First-principles data

| compound | symmetry | method | result | expt. |
|---|---|---|---|---|
| Ag3TaTe4 | P-43m | r2SCAN+rVV10 | D_calc 6.55 g/cm³; formation energy with respect to competing phases -5 meV atom⁻¹; E_coh per atom 3.67 eV/atom | - |
| TlCuS (thallium copper sulfide) | P4/nmm | DFT-r2SCAN | D_calc 7.79 g/cm³; formation energy with respect to competing phases 22 meV atom⁻¹; E_coh per atom 3.31 eV/atom | - |
| monoclinic wolframite-type WCuO4 | P2/c | r2SCAN+U | D_calc 7.90 g/cm³; formation energy with respect to competing phases 11 meV atom⁻¹ | WCuO4 (distorted wolframite, P-1): density 7.79 g/cm³ (single crystal, X-ray density, X-ray diffraction) |
| MgTaVCoIr2Sb3 | Cc | DFT-r2SCAN | D_calc 10.55 g/cm³; formation energy with respect to competing phases 13 meV atom⁻¹; E_coh per atom 5.05 eV/atom | - |